DFT results

Within DFT (LDA), AlBP2 (P-4m2) is found to have a cell volume per atom of 15.4 Å^3/atom.

ordered Hf0.25Ti0.75O2 (I-42m) was studied in DFT-r2SCAN, where its cell volume per atom equals 10.2 Å^3/atom.

Within DFT-PBE, the (11-20) surface of Ga2SbBi (R3m) (4.5 Å film) is found to have an ionization potential (IP) of 4.59 eV.

Within MACE-MPA-0+D3(BJ) (machine-learned potential), Cs2Pb2Br3Cl3 (Fmmm) (remark: doubtful: the cell and its end members may not have kept one structure) is found to have a formation energy referenced to the Pm-3m phases of CsPbBr3 and CsPbCl3 of 1.116 meV/atom.